r2SCAN shifted to the HSE06 gap run on α-LiAlSi₂O₆ finished: direct optical absorption onset E_onset at 1 μm⁻¹ = 7.89 eV, calculated absorption edge offset above Eg = 0.35 eV, direct optical absorption onset E_onset at 10 μm⁻¹ = 8.85 eV, direct absorption coefficient at 589 nm = 0.00 per μm, η_max of an ideal 0.5 μm thick solar cell (direct transitions only) = 0.0 %
DFT (r2SCAN) run on CsPd(SO₄)₂ [C2/m] finished: atomic volume = 15.8 A^3/atom
DFT (r2SCAN) run on Pu₃Cl₃F₅ [P-62m] finished: nearest-neighbour bond length d(Pu–F) = 2.38 angstrom, nearest-neighbour bond length d(Pu–Cl) = 2.76 angstrom
DFT (r2SCAN) run on Sr₂MgNi₃As₄ [P-4m2] finished: nearest-neighbour bond length d(Ni–As) = 2.40 angstrom, nearest-neighbour bond length d(Mg–As) = 2.60 angstrom, nearest-neighbour bond length d(Sr–As) = 3.21 angstrom
hybrid DFT (HSE06) run on RbCoTiS₃ [P2₁/m] finished: calculated smallest direct gap = 1.00 eV
DFT (r2SCAN) run on La₂MgAu₄Ga₃ [P-4m2] finished: interband ε2 at 3 eV = 9.8, interband ε2 at 5 eV = 8.1
DFT (r2SCAN) run on MgPtZn2 [Fm-3m] finished: ⟨q_Bader⟩(Mg) = 1.62 e, ⟨q_Bader⟩(Pt) = -1.66 e, ⟨q_Bader⟩(Zn) = 0.02 e
DFT (r2SCAN) run on Zr7Co2Se2 [Imm2] finished: zirconium 4d occupation number per atom = 3.1, DOS-weighted average of E − EF over occupied Zr 4d states = -1.93 eV, cobalt 3d occupation number per atom = 7.8, DOS-weighted average of E − EF over occupied Co 3d states = -2.15 eV, selenium 4p occupation number per atom = 4.5, DOS-weighted average of E − EF over occupied Se 4p states = -5.24 eV
DFT (r2SCAN) run on KCaZnF₆ [Imma] finished: enthalpy of formation = -2.96 eV per atom
r2SCAN+rVV10 run on As₂TeSe₂ [R-3m] finished: atomic volume = 24.6 A^3/atom
r2SCAN+U run on CsGaUI6 [P-31c] finished: atomic volume = 53.8 A^3/atom
DFT (r2SCAN) run on SrCa₂Pt₉ [R-3m] finished: perceptual lightness L* = 84, a* coordinate in CIELAB color space = -2, b* value = 6, CIELAB chroma = 6